Calculated properties

When Fe2CsSiAs in I4mm (+0.5% biaxial strain parallel to (001)) is calculated with PBEsol, the density of states within about 0.2 eV of the Fermi energy is 0.889 states/eV per atom, the spin polarization around the Fermi energy is -69.10 %, the largest atomic spin magnetic moment is 1.330 μB, the strain energy Es is 0.160 meV/atom and the average in-plane stress (tensile positive) is 0.287 GPa.
When Hg2PbSSe2 in P-3m1 is calculated with LDA, the density of states within about 0.2 eV of the Fermi energy is 0.180 states/eV per atom.
When antiperovskite Fe3RhN in Pm-3m is calculated with PBEsol, the density of states within about 0.2 eV of the Fermi energy is 1.099 states/eV per atom, the spin polarization around the Fermi energy is -15.62 % and the largest atomic spin magnetic moment is 2.379 μB.
We ran WC on Cu2TaTi in Pmmm and found that its density of states within about 0.2 eV of the Fermi energy is 0.921 states/eV per atom and its mean magnitude of the group velocity on the Fermi surface is 4.032 10⁵ m/s.
When AlAgZn2 in F-43m is calculated with rev-vdW-DF2, the density of states within about 0.2 eV of the Fermi energy is 0.380 states/eV per atom and the mean magnitude of the group velocity on the Fermi surface is 12.57 10⁵ m/s.
We ran LDA on LaPt2GePb in Pmm2 and found that its density of states within about 0.2 eV of the Fermi energy is 0.580 states/eV per atom.
When ordered IrGe0.25Si0.75 in R3 is calculated with PBE (remark: doubtful), the density of states within about 0.2 eV of the Fermi energy is 0.098 states/eV per atom.
We ran PW91 on NiCoGe4 in R-3m and found that its density of states within about 0.2 eV of the Fermi energy is 0.337 states/eV per atom.
We ran PBE on PdNiGeSi in Pm (+2.4% uniaxial strain along [100], other dimensions held) and found that its density of states within about 0.2 eV of the Fermi energy is 0.303 states/eV per atom.
We ran LDA on MoTiCN in R3m and found that its density of states within about 0.2 eV of the Fermi energy is 0.402 states/eV per atom and its mean magnitude of the group velocity on the Fermi surface is 5.134 10⁵ m/s.
When antiperovskite InLa3C is calculated with revPBE, the density of states within about 0.2 eV of the Fermi energy is 0.707 states/eV per atom.
We ran PBEsol on AuCuSn2 in Pnnm (+2% uniaxial strain along [010]) and found that its density of states within about 0.2 eV of the Fermi energy is 0.330 states/eV per atom.